{"formula": "H–Si(100)(2×1) with one Si–H bond per dimer atom", "case": "Cl atom (in Cl2Sb; bonded to Sb; one of 2 alike) of the adsorbed product of the step Si-H* + SbCl3 → Si-SbCl2* + HCl, 0.85 nm⁻² coverage", "xc": "r2SCAN ΔSCF on r2SCAN+rVV10 geometries", "remark": "its lab check passed, but had no case like this; the product may have lower forms; less sure, as electrons probably drifted into a level that the hole pulls down", "Cl 2p3/2 core-level binding energy (CLBE, from the surface's pre-adsorption vacuum level, aligned to one measured peak) [eV]": 203.67}
{"formula": "4H-SiC", "case": "C_i-C_Si associate, 4H polytype, charge -1, spin 1/2, on the quasi-cubic site of Si, about Cs symmetry, nucleus: C with 1 C at 1.58 Å and 3 Si at 1.84 to 1.94 Å, 2.4 Å from the atom with the most spin, mean of 2 alike", "xc": "DD-PBE0 on HSE06 geometries", "¹³C isotropic hyperfine parameter a_iso [MHz]": 43.9, "anisotropic ¹³C HFC A_aniso (A∥ = A_iso + 2A_aniso) [MHz]": 3.92, "site spin magnetisation (Voronoi-cell integration) [electrons]": 0.040}
{"formula": "a-InGaZnO (In:Ga:Zn = 2:1:2)", "case": "O atom (neighbours Ga at 1.91 Å (which has 4 O), Zn at 2.02 Å (4 O), Zn at 2.15 Å (4 O), In at 2.18 Å (5 O); 2.38 Å from the defect) at an O vacancy (charge +2; the missing O was bonded to 1 In, 1 Ga and 2 Zn; nearest metals Ga at 2.1 Å, Zn at 2.4 Å, In at 2.6 Å, Zn at 2.8 Å and In at 3.1 Å), spectral broadening 1 eV, measured ZnO peak used as the energy calibration standard", "xc": "r2SCAN with a full core hole", "remark": "such values missed their lab check; a learned potential made the glass; includes a lasting rearrangement of the glass", "O K-edge onset energy (σ = 0.25 Mb) [eV]": 532.14, "center of mass of the O K-edge XAS spectrum between 528 and 548 eV [eV]": 538.55, "1st peak energy in O K-XANES (of 4 peaks) [eV]": 534.6, "energy of the 2nd of 4 maxima in the oxygen K-edge X-ray absorption spectrum [eV]": 540.7, "oxygen K-edge NEXAFS peak position (3rd peak out of 4) [eV]": 543.8, "O K-edge NEXAFS peak position (4th of 4) [eV]": 546.8}
{"formula": "the aqueous cleavage of the Si-N bond of Si(OH)2F-NHSiH3 (a cluster model of silicon nitride) by H3PO4 with H3O⁺", "case": "3 further explicit waters, etchant at 1 mol/L, its parts already together, associative path", "xc": "PBE0-D3(BJ)/SMD//B3LYP-D4", "remark": "this method missed its lab check", "reactant-complex free energy at 25 °C, referenced to the free reactants [kJ/mol]": 17.0, "Gibbs free energy of the first transition state (Si-O bond formation) relative to the separated reactants at 25 °C [kJ/mol]": 28.2, "relative Gibbs energy of the intermediate adduct (25 °C, separated reactants taken as zero) [kJ/mol]": 4.7, "free energy at 25 °C of the transition state TS2 for Si–N cleavage with 2-fold H transfer relative to the reactants at infinite separation [kJ/mol]": 22.3, "product-complex free energy at 25 °C, referenced to the free reactants [kJ/mol]": -42.3}
{"formula": "substitutional C on an O site with added H near the amorphous Al2O3/amorphous InGa3Zn2O8 interface", "case": "distance from interface 1 into the amorphous InGa3Zn2O8: 1.0 Å", "xc": "r²SCAN", "remark": "one site in one model; includes a wider rearrangement of the stack; the passivant doesn't stay bonded at the defect; an unsure charge correction; not checked against measurements", "E_b(H) at constant q = +3 (vs. free H atom, E_b > 0 means bound) [eV]": 2.45}
{"formula": "amorphous Al2O3 with 7.2 F per nm²", "case": "Si atom (bonded to 2 N and 2 C) of intact adsorbed SiMe2(NMe2)2, coverage 0.90 per nm²", "xc": "PBEsol ΔSCF on r2SCAN+rVV10 geometries", "remark": "not checked against measurements; one small patch, and a learned potential made the glass; the surface is metastable, as it has a lower form", "ΔE_b(Si 2p3/2) vs. gas-phase (CH3)2Si[N(CH3)2]2 (Si bonded to 2 N and 2 C) [eV]": 2.46}
{"formula": "interstitial Ag in a-SiCN:H with 21 at.% H", "case": "charge q = +1, average of all cells", "xc": "r²SCAN", "remark": "not checked against measurements; the glass is a bond-switching model; the guest binds to a flaw of the glass in some cells", "diffusion barrier for 10 Å of travel starting at the global-minimum site [eV]": 1.73}
{"formula": "aqueous reaction H14F2Si10 (SMILES F[Si]1(F)[SiH]2[SiH2][SiH]3[SiH2][SiH]([SiH2]2)[SiH2][SiH]1[SiH2]3) + NH2OH → H17F2NOSi10 (SMILES NO[Si](F)(F)[SiH]1[SiH2][SiH]2[SiH2][SiH2][SiH2][SiH]([SiH2]2)[SiH2]1)", "case": "in pure water, 1 M undissociated molecules, continuum solvation only", "xc": "r2SCAN-D4/SMD//B3LYP-D4", "remark": "checked against only a few measurements", "reaction Gibbs energy Δ_rG at 25 °C [kJ/mol]": -62.5}
{"formula": "alpha-quartz SiO2", "sg": "P3221", "case": "Zr on Si's site next to a vacancy of Si, net spin 1 μB at charge -1 and 0 μB at charge -2", "xc": "r²SCAN", "remark": "the same atoms are lower as another defect; it has rearranged away from the named sites; such barriers missed their lab check, and real ones can be far lower", "classical barrier for electron capture at charge state -1 (configuration-coordinate diagram) [eV]": 0.33, "Marcus barrier height for electron trapping at the defect with charge -1 [eV]": 0.46, "hole capture barrier from Marcus theory (initial charge state -2) [eV]": 0.61}
{"formula": "amorphous SiOₓ with x = 1.5 (modelled as Si44O66)", "case": "reaction Si-O + H2 → Si-H + H-O of one molecule with one Si-O bond, at one 1.62 Å bond picked as typical, with the attacked Si bonded to 3 O and 1 Si, and the leaving O to 2 Si at an angle of 148° to the bond", "xc": "rev-vdW-DF2 on r2SCAN+rVV10 geometries", "remark": "barely checked against measurements; the glass is a bond-switching model; probably about 0.2 eV too low, to judge by coupled cluster on molecules", "transition state energy E_TS (referenced to the free gas and pristine glass) [eV]": 2.61, "transition-state energy above the molecule's lowest state beside the bond [eV]": 2.61}
{"formula": "unsupported 8-cation-layer (101) slab cleaved from ferroelectric o-HfO2 (Pca21)", "case": "polar direction c, 36 Å² surface cell with 1 H⁺ attached to the negative face and 1 NH2⁻ to the positive face", "xc": "r2SCAN+rVV10", "remark": "not checked against measurements; the bare film is only metastable; sensitive to the arrangement of H", "ionization potential change ΔI compared with the bare slab (bulk valence band top to vacuum level, both faces averaged) [eV]": -0.45}
{"formula": "aqueous conversion of [In(C2HO4)(H2O)5]²⁺ (octahedral, singlet, ligand bound by 1 carboxyl O, protonated at carboxyl O) to [In(C2HO4)(H2O)6]²⁺ (capped trigonal prismatic, singlet, ligand bound by 1 carboxyl O, protonated at carboxyl O)", "case": "balanced by liquid water; ligand, in any protonation state: oxalate", "xc": "ωB97M-V/SMD//B3LYP-D4 with 12 explicit outer waters and a learned potential's vibrations", "remark": "not checked against measurements; unsure by about 10 kJ/mol", "ΔG° at 25 °C [kJ/mol]": 12.0}
{"formula": "indium zinc oxide (amorphous, 1 In per 3 Zn)", "case": "O atom (bonded to 1 In and 3 Zn; 3.17 Å from the defect) at an O vacancy holding one H (charge -1; as H on metal; the missing O was bonded to 2 In and 2 Zn; nearest metals Zn at 1.9 Å, In at 1.9 Å, Zn at 2.1 Å, In at 2.4 Å and Zn at 2.7 Å)", "xc": "HSE06 on r2SCAN geometries", "remark": "such values missed their lab check; a learned potential made the glass; it may ionize in a larger cell; metals trap two of the electrons, and in HSE06 such forms are almost never as stable as charge +1", "C_Q(¹⁷O) [MHz]": 1.33}
{"formula": "the reaction CH2OH* → CH2* + OH* on Al-terminated D023-ZrAl3(110)", "xc": "harmonic transition-state theory on optB88-vdW//rev-vdW-DF2", "remark": "the same calculation in rev-vdW-DF2 missed its lab check on barriers", "decadic logarithm of the forward rate coefficient in s⁻¹ at 200 °C": 7.2, "decadic logarithm of the forward rate coefficient in s⁻¹ at 300 °C": 8.3, "decadic logarithm of the forward rate coefficient in s⁻¹ at 400 °C": 9.1, "log10 of the reverse reaction rate per site in s⁻¹ at unit coverages and 300 °C": -8.9}
{"formula": "thermal ALD of tungsten on W(110) with WBr5 as the precursor, followed by O2 and then NH3", "case": "doses: 10 Pa for 2 s then 100 Pa for 10 s then 100 Pa for 10 s, with 5 s purges", "xc": "a mean-field microkinetic model on RPBE//rev-vdW-DF2 (worse than guessing on published processes)", "remark": "this model missed its lab check; saturation is unsure, as dense layers rebuild the surface; no growth of W, with solid W17O47 favoured; that may be false, as this functional puts deposition too far uphill", "net growth per cycle (GPC) of W at 400 °C [atoms/nm²]": 0.00}
{"formula": "atomic O adsorbed on Ir(211) precovered with 7.3 CO per nm²", "case": "1.09 nm² cell", "xc": "rev-vdW-DF2", "remark": "the layer rearranges into a higher form than its reference, and a lower one may exist; the layer has a lower arrangement that the search missed", "smallest bond length between O of the adsorbate and Ir of the surface [Å]": 1.92}
{"formula": "baddeleyite (ZrO2)", "case": "point defect Ru_Zr, charge +1, spin 3/2, about C1 symmetry, nucleus: O with 1 Ru at 1.93 Å and 2 Zr at 2.12 Å, 1.93 Å from the atom with the most spin", "xc": "DD-PBE0 on HSE06 geometries", "¹⁷O Fermi contact term [MHz]": -3.40, "axial component of the ¹⁷O hyperfine tensor, (A∥ − A_iso)/2 [MHz]": -4.34, "¹⁷O quadrupole coupling constant [MHz]": -4.66, "site spin magnetisation (Voronoi-cell integration) [electrons]": 0.096}
{"formula": "CdTe", "case": "H_i-Na_Cd associate, charge 0, C3v symmetry, local vibrational mode: the highest of 4, mainly a stretch of Te-H", "xc": "r²SCAN", "harm. freq. [cm-1]": 2083, "harmonic frequency calculated in the 64-atom host supercell with one k-point [cm-1]": 2088, "harmonic LVM frequency ω after D-for-H substitution at the defect [cm-1]": 1479}
{"formula": "aqueous Al-Sb scission with H3PO4 as the etching species (AlCl2(H2O)-SbH2 cluster for AlSb)", "case": "3 extra explicit H2O, [etchant] = 1 M, incoming ligand coordinates to the metal first", "xc": "LC-ωPBE-D3(BJ)/SMD//B3LYP-D4", "remark": "this method missed its lab check; the change with temperature is unreliable; the metal has fewer neighbors than in many solids, so may react far more easily than its film; the metal may hold too few waters; ωB97M-V's barriers on metals are below measured ones", "per-bond log10 TST rate (rate in s⁻¹) for 1 M etchant at T = 80 °C": 7.9, "per-bond log10 TST rate (rate in s⁻¹) for 1 M etchant at T = 160 °C": 6.7}
{"formula": "H solute at the Σ9 (114)[1-10] STGB in fcc Cu", "case": "at interstitial sites, 3.69 atoms nm⁻² of solute", "xc": "PBEsol + Landauer transport", "remark": "the same calculation in r2SCAN missed its lab check on pure metals' clean boundaries; a lower structure may exist; may not be converged", "solute-induced increase in specific grain boundary resistance [fΩ m²]": 0.090, "area-normalized resistance [fΩ m²]": 0.208, "average reflection probability R [%]": 19.1, "area-normalised Landauer conductance, G/A [×10¹⁵ S/m²]": 0.9183}
{"formula": "ordered Mg0.75Cd0.25Te", "sg": "#215", "case": "point defect Bi_Mg, alloy with an ordered atomic arrangement", "xc": "r2SCAN+rVV10", "d_min(Bi–Te), q = 0 [Å]": 3.03, "off-center displacement of Bi (charge state 0) [Å]": 0.84, "d_min(Bi–Te), q = -1 [Å]": 3.05, "off-center displacement of Bi (charge state -1) [Å]": 1.13}
{"formula": "wurtzite ZnO:Ga with 4.17% cation-site substitution and 2.08% of cation sites vacant for charge compensation", "case": "σ = 0, Zn45Ga2O48 SQS (one configuration), homogeneous P reversal, wurtzite → h-BN-like → inverted wurtzite", "xc": "GGA-PBEsol", "remark": "not checked against measurements", "ferroelectric switching energy barrier [meV per formula unit]": 105.9, "energy of the polarization-reversed state with respect to the starting state, for a fixed dopant arrangement [meV per formula unit]": 0.5}
{"formula": "clean AlN(10-10) slab", "case": "C atom (in C2H6N; bonded to 3 H and N; C-N 1.43 Å) of reacted ZrCp(NMe2)3 (split into C9H17N2Zr (on Al and N) and C2H6N (on Al)), 0.59 nm⁻² coverage", "xc": "r2SCAN ΔSCF on r2SCAN+rVV10 geometries", "remark": "its lab check passed, but had no case like this; other products may be lower", "C 1s core-level binding energy (CLBE, from the surface's pre-adsorption vacuum level, aligned to one measured peak) [eV]": 290.58}
{"formula": "wurtzite-structure AlN containing 12.5 at.% gallium and 12.5 at.% lanthanum relative to total cations", "case": "zero external stress, single Al36Ga6La6N48 SQS cell, lowest-lying free (unconstrained) switching path found, 48-f.u. cell", "xc": "HSE06 on r2SCAN+rVV10 geometries", "computed bandgap energy (at the transition state) [eV]": 3.30}